Simulation summary

[r2SCAN meta-GGA] Y3Ir2AgIn3 (P31m), Zn substituting for Ir, 1 in 6: lattice parameter a = 7.743 angstrom, c-axis lattice parameter = 3.796 angstrom, average distance from the dopant site to its 9 nearest neighbors = 3.033 angstrom, relative change in volume per atom = 0.675 %
[DFT-LDA] SnTe₈Ti₄ (I4̄m2), neutral missing Te atom (v_Te) (3-fold site), 26-atom cell, from the pure elements (remark: doubtful: it includes the strain energy of another functional's geometry): energy of formation = 3.67 eV
[r2SCAN+rVV10+SOC] GaAlAs2 (P-3m1), (11-20) surface, 9.4 Å film (remark: doubtful: it includes the strain energy of another functional's geometry): γ_surf = 0.74 J/m2
[HSE06 hybrid DFT] In6P2As3Sb (C2), Ge substituting for P (site 1 of 2), 1 in 6 (remark: doubtful: it includes the strain energy of another functional's geometry): substitution energy E_sub = 1.48 eV